Simulation summary

PBEsol on r²SCAN geometries predicts that Li_W in a-W64B20N16 (mean over sites) (remark: not checked against measurements; a learned potential made the glass; only 2 sites gave a value; sites were chosen for an easy hop of the host's atom) has an attractive interaction energy with a neighbouring W vacancy (negative if repulsive) of 0.34 eV, a barrier to jump into a neighbouring W vacancy of 0.23 eV and a relative activation energy for vacancy hopping vs W (barrier difference less binding) of -0.83 eV.